First-principles data

PBEsol+DMFT gives Ti2PdCu2Zn2 (space group R-3m, rhombohedral) a largest screened d-shell local moment in the paramagnetic phase of 0.451 μ_B and an instantaneous d-shell moment (maximum over sites) of 1.755 μ_B.